Simulation summary

| crystal | system | theory | surface energy [J/m^2] |
|---|---|---|---|
| Ru | (10-10) face, 4.7 Å slab | MACE-MPA-0 (machine-learned potential) | 2.66 |